DFT results

| Formula | Space group | Case | Functional | Remark | Result |
|---|---|---|---|---|---|
| scandium ruthenium silicide (ScRuSi) | P-62m, No. 189 | r2SCAN structure | LAK | - | ballistic conductance per area (across the (0001) plane) 0.377 ×10¹⁵ S/m²; ballistic conductance per area (across the (10-10) plane) 0.0730 ×10¹⁵ S/m²; ballistic conductance per area (across the (11-20) plane) 0.0721 ×10¹⁵ S/m²; ballistic conductance per area (across the (10-11) plane) 0.328 ×10¹⁵ S/m² |
| D023-ZrGa3 | - | r2SCAN structure | HSE06 | - | ballistic conductance per area (across the (001) plane) 0.288 ×10¹⁵ S/m²; ballistic conductance per area (across the (100) plane) 0.452 ×10¹⁵ S/m²; ballistic conductance per area (across the (110) plane) 0.457 ×10¹⁵ S/m²; ballistic conductance per area (across the (101) plane) 0.449 ×10¹⁵ S/m²; ballistic conductance per area (across the (111) plane) 0.454 ×10¹⁵ S/m² |
| B33 ZrNi | - | r2SCAN structure, axes a < c < b | LAK | the lattice has imaginary phonons at 295 K in one or more functionals | ballistic conductance per area (across the (001) plane) 0.395 ×10¹⁵ S/m²; ballistic conductance per area (across the (100) plane) 0.548 ×10¹⁵ S/m²; ballistic conductance per area (across the (010) plane) 0.432 ×10¹⁵ S/m²; ballistic conductance per area (across the (110) plane) 0.541 ×10¹⁵ S/m²; ballistic conductance per area (across the (101) plane) 0.518 ×10¹⁵ S/m²; ballistic conductance per area (across the (011) plane) 0.398 ×10¹⁵ S/m² |
| Y-Rh compound YRh5 | P6/mmm, No. 191 | r2SCAN structure | r²SCAN + spin-orbit coupling | - | ballistic conductance per area (across the (0001) plane) 1.03 ×10¹⁵ S/m²; ballistic conductance per area (across the (10-10) plane) 0.799 ×10¹⁵ S/m²; ballistic conductance per area (across the (11-20) plane) 0.830 ×10¹⁵ S/m²; ballistic conductance per area (across the (10-11) plane) 1.02 ×10¹⁵ S/m² |
| LiAg | I41/amd | r2SCAN structure | r²SCAN + spin-orbit coupling | the lattice has imaginary phonons at 295 K in one or more functionals | ballistic conductance per area (across the (001) plane) 0.711 ×10¹⁵ S/m²; ballistic conductance per area (across the (100) plane) 0.668 ×10¹⁵ S/m²; ballistic conductance per area (across the (110) plane) 0.715 ×10¹⁵ S/m²; ballistic conductance per area (across the (101) plane) 0.698 ×10¹⁵ S/m²; ballistic conductance per area (across the (111) plane) 0.685 ×10¹⁵ S/m² |
| orthorhombic osmium diboride | - | r2SCAN structure, axes a < c < b | HSE06 | - | ballistic conductance per area (across the (111) plane) 0.402 ×10¹⁵ S/m² |
| platinum dibismuthide (PtBi2) | Pbca, No. 61 | r2SCAN structure, axes a < b < c | LAK | without dispersion, so weakly bound layers or chains may lie too far apart | ballistic conductance per area (across the (001) plane) 0.170 ×10¹⁵ S/m²; ballistic conductance per area (across the (100) plane) 0.162 ×10¹⁵ S/m²; ballistic conductance per area (across the (010) plane) 0.170 ×10¹⁵ S/m²; ballistic conductance per area (across the (110) plane) 0.161 ×10¹⁵ S/m²; ballistic conductance per area (across the (101) plane) 0.167 ×10¹⁵ S/m²; ballistic conductance per area (across the (011) plane) 0.175 ×10¹⁵ S/m² |
| Zr-Zn compound Zr2Zn | I4/mmm, No. 139 | r2SCAN structure | r²SCAN | the lattice has imaginary phonons at 295 K in one or more functionals | ballistic conductance per area (across the (001) plane) 0.491 ×10¹⁵ S/m²; ballistic conductance per area (across the (100) plane) 0.697 ×10¹⁵ S/m²; ballistic conductance per area (across the (110) plane) 0.665 ×10¹⁵ S/m²; ballistic conductance per area (across the (101) plane) 0.686 ×10¹⁵ S/m²; ballistic conductance per area (across the (111) plane) 0.661 ×10¹⁵ S/m² |
| Ca3Ag8 | Im-3m | r2SCAN structure | HSE06 | - | ballistic conductance per area (across the (001) plane) 0.372 ×10¹⁵ S/m²; ballistic conductance per area (across the (110) plane) 0.377 ×10¹⁵ S/m²; ballistic conductance per area (across the (111) plane) 0.382 ×10¹⁵ S/m² |
| Ir-Cu-Al compound IrCuAl2 | Cmme, No. 67 | r2SCAN structure, axes a < c < b | r²SCAN | - | ballistic conductance per area (across the (111) plane) 0.105 ×10¹⁵ S/m² |
| HfIrGe | Pnma | r2SCAN structure, axes b < a < c | HSE06 | - | ballistic conductance per area (across the (111) plane) 0.376 ×10¹⁵ S/m² |
| B19 MoIr | Pmma | - | PBEsol | not checked against measurements | ballistic conductance per area (across the (001) plane) 0.909 ×10¹⁵ S/m²; ballistic conductance per area (across the (100) plane) 1.13 ×10¹⁵ S/m²; ballistic conductance per area (across the (010) plane) 1.15 ×10¹⁵ S/m²; ballistic conductance per area (across the (110) plane) 1.19 ×10¹⁵ S/m²; ballistic conductance per area (across the (101) plane) 1.08 ×10¹⁵ S/m²; ballistic conductance per area (across the (011) plane) 1.12 ×10¹⁵ S/m² |
| NbIr | P4/mmm | r2SCAN structure | r²SCAN | the lattice has imaginary phonons at 295 K in one or more functionals | ballistic conductance per area (across the (001) plane) 1.12 ×10¹⁵ S/m²; ballistic conductance per area (across the (100) plane) 1.19 ×10¹⁵ S/m²; ballistic conductance per area (across the (110) plane) 1.32 ×10¹⁵ S/m²; ballistic conductance per area (across the (101) plane) 1.28 ×10¹⁵ S/m²; ballistic conductance per area (across the (111) plane) 1.33 ×10¹⁵ S/m² |
| LuCu5 | F-43m | r2SCAN structure | LAK | - | ballistic conductance per area (across the (001) plane) 0.542 ×10¹⁵ S/m²; ballistic conductance per area (across the (110) plane) 0.574 ×10¹⁵ S/m²; ballistic conductance per area (across the (111) plane) 0.563 ×10¹⁵ S/m² |
| Li2MgIn | Fm-3m | r2SCAN structure | LAK | - | ballistic conductance per area (across the (001) plane) 0.619 ×10¹⁵ S/m²; ballistic conductance per area (across the (110) plane) 0.642 ×10¹⁵ S/m²; ballistic conductance per area (across the (111) plane) 0.668 ×10¹⁵ S/m² |
| Hf3As2 | Pnma | r2SCAN structure, axes b < c < a | PBEsol | - | ballistic conductance per area (across the (001) plane) 0.265 ×10¹⁵ S/m²; ballistic conductance per area (across the (100) plane) 0.224 ×10¹⁵ S/m²; ballistic conductance per area (across the (010) plane) 0.229 ×10¹⁵ S/m²; ballistic conductance per area (across the (110) plane) 0.228 ×10¹⁵ S/m²; ballistic conductance per area (across the (101) plane) 0.248 ×10¹⁵ S/m²; ballistic conductance per area (across the (011) plane) 0.236 ×10¹⁵ S/m² |
| Hf2Ga3 | Fdd2 | r2SCAN structure, axes c < a < b | r²SCAN | - | ballistic conductance per area (across the (001) plane) 0.501 ×10¹⁵ S/m²; ballistic conductance per area (across the (100) plane) 0.354 ×10¹⁵ S/m²; ballistic conductance per area (across the (010) plane) 0.334 ×10¹⁵ S/m²; ballistic conductance per area (across the (110) plane) 0.349 ×10¹⁵ S/m²; ballistic conductance per area (across the (101) plane) 0.465 ×10¹⁵ S/m²; ballistic conductance per area (across the (011) plane) 0.480 ×10¹⁵ S/m² |
| Y-Ni-In compound YNiIn | P-62m, No. 189 | r2SCAN structure | LAK | - | ballistic conductance per area (across the (0001) plane) 0.644 ×10¹⁵ S/m²; ballistic conductance per area (across the (10-10) plane) 0.404 ×10¹⁵ S/m²; ballistic conductance per area (across the (11-20) plane) 0.411 ×10¹⁵ S/m²; ballistic conductance per area (across the (10-11) plane) 0.654 ×10¹⁵ S/m² |
| rhenium nitride (Re3N) | P-6m2, No. 187 | r2SCAN structure | LAK | - | ballistic conductance per area (across the (0001) plane) 0.977 ×10¹⁵ S/m²; ballistic conductance per area (across the (10-10) plane) 0.725 ×10¹⁵ S/m²; ballistic conductance per area (across the (11-20) plane) 0.736 ×10¹⁵ S/m²; ballistic conductance per area (across the (10-11) plane) 0.810 ×10¹⁵ S/m² |
| L21 YAg2In | - | r2SCAN structure | r²SCAN + spin-orbit coupling | - | ballistic conductance per area (across the (001) plane) 0.438 ×10¹⁵ S/m²; ballistic conductance per area (across the (110) plane) 0.438 ×10¹⁵ S/m²; ballistic conductance per area (across the (111) plane) 0.468 ×10¹⁵ S/m² |
| MgAl2 | I41/amd | - | PBEsol | not checked against measurements | ballistic conductance per area (across the (001) plane) 0.947 ×10¹⁵ S/m²; ballistic conductance per area (across the (100) plane) 1.02 ×10¹⁵ S/m²; ballistic conductance per area (across the (110) plane) 1.06 ×10¹⁵ S/m²; ballistic conductance per area (across the (101) plane) 1.02 ×10¹⁵ S/m²; ballistic conductance per area (across the (111) plane) 1.06 ×10¹⁵ S/m²; ballistic conductance per area (mean over all planes) 1.01 ×10¹⁵ S/m² |
| Rh | Fm-3m | - | r²SCAN + spin-orbit coupling | not checked against measurements | ballistic conductance per area (across the (001) plane) 2.31 ×10¹⁵ S/m²; ballistic conductance per area (across the (110) plane) 2.26 ×10¹⁵ S/m²; ballistic conductance per area (across the (111) plane) 2.15 ×10¹⁵ S/m²; ballistic conductance per area (mean over all planes) 2.26 ×10¹⁵ S/m² |
| bcc tungsten | - | - | PBEsol | not checked against measurements | ballistic conductance per area (across the (001) plane) 0.989 ×10¹⁵ S/m²; ballistic conductance per area (across the (110) plane) 0.910 ×10¹⁵ S/m²; ballistic conductance per area (across the (111) plane) 0.956 ×10¹⁵ S/m²; ballistic conductance per area (mean over all planes) 0.953 ×10¹⁵ S/m² |
| zirconium nickel arsenide (Zr2NiAs2) | P6_3/mmc, No. 194 | r2SCAN structure | HSE06 | - | ballistic conductance per area (across the (0001) plane) 0.165 ×10¹⁵ S/m²; ballistic conductance per area (across the (10-10) plane) 0.166 ×10¹⁵ S/m²; ballistic conductance per area (across the (11-20) plane) 0.165 ×10¹⁵ S/m²; ballistic conductance per area (across the (10-11) plane) 0.168 ×10¹⁵ S/m² |
| niobium nickel phosphide (NbNiP) | Pnma, No. 62 | r2SCAN structure, axes b < a < c | HSE06 | - | ballistic conductance per area (across the (111) plane) 0.162 ×10¹⁵ S/m² |
| Zr5Sn3Se | P63/mcm | r2SCAN structure | r²SCAN + spin-orbit coupling | - | ballistic conductance per area (across the (0001) plane) 0.254 ×10¹⁵ S/m²; ballistic conductance per area (across the (10-10) plane) 0.166 ×10¹⁵ S/m²; ballistic conductance per area (across the (11-20) plane) 0.169 ×10¹⁵ S/m²; ballistic conductance per area (across the (10-11) plane) 0.231 ×10¹⁵ S/m² |
| lutetium nickel silicide (LuNi2Si2) | I4/mmm, No. 139 | r2SCAN structure | LAK | - | ballistic conductance per area (across the (001) plane) 0.864 ×10¹⁵ S/m²; ballistic conductance per area (across the (100) plane) 0.703 ×10¹⁵ S/m²; ballistic conductance per area (across the (110) plane) 0.665 ×10¹⁵ S/m²; ballistic conductance per area (across the (101) plane) 0.743 ×10¹⁵ S/m²; ballistic conductance per area (across the (111) plane) 0.694 ×10¹⁵ S/m² |
| LaRu2Si2 | I4/mmm | r2SCAN structure | PBEsol | - | ballistic conductance per area (across the (001) plane) 0.642 ×10¹⁵ S/m²; ballistic conductance per area (across the (100) plane) 0.349 ×10¹⁵ S/m²; ballistic conductance per area (across the (110) plane) 0.370 ×10¹⁵ S/m²; ballistic conductance per area (across the (101) plane) 0.409 ×10¹⁵ S/m²; ballistic conductance per area (across the (111) plane) 0.377 ×10¹⁵ S/m² |
| Ba-Ag-Sn compound BaAg2Sn2 | I4/mmm, No. 139 | r2SCAN structure | r²SCAN | - | ballistic conductance per area (across the (001) plane) 0.518 ×10¹⁵ S/m²; ballistic conductance per area (across the (100) plane) 0.414 ×10¹⁵ S/m²; ballistic conductance per area (across the (110) plane) 0.408 ×10¹⁵ S/m²; ballistic conductance per area (across the (101) plane) 0.433 ×10¹⁵ S/m²; ballistic conductance per area (across the (111) plane) 0.419 ×10¹⁵ S/m² |
| L12 scandium trialuminide | - | r2SCAN structure | PBEsol | - | ballistic conductance per area (across the (001) plane) 0.582 ×10¹⁵ S/m²; ballistic conductance per area (across the (110) plane) 0.574 ×10¹⁵ S/m²; ballistic conductance per area (across the (111) plane) 0.547 ×10¹⁵ S/m² |
| Hf-Au compound HfAu | P4/nmm, No. 129 | r2SCAN structure | PBEsol | - | ballistic conductance per area (across the (001) plane) 0.396 ×10¹⁵ S/m²; ballistic conductance per area (across the (100) plane) 0.584 ×10¹⁵ S/m²; ballistic conductance per area (across the (110) plane) 0.558 ×10¹⁵ S/m²; ballistic conductance per area (across the (101) plane) 0.559 ×10¹⁵ S/m²; ballistic conductance per area (across the (111) plane) 0.542 ×10¹⁵ S/m² |
| barium rhodium boride (BaRh2B2) | I4/mmm, No. 139 | r2SCAN structure | r²SCAN + spin-orbit coupling | - | ballistic conductance per area (across the (001) plane) 0.182 ×10¹⁵ S/m²; ballistic conductance per area (across the (100) plane) 0.271 ×10¹⁵ S/m²; ballistic conductance per area (across the (110) plane) 0.300 ×10¹⁵ S/m²; ballistic conductance per area (across the (101) plane) 0.267 ×10¹⁵ S/m²; ballistic conductance per area (across the (111) plane) 0.296 ×10¹⁵ S/m² |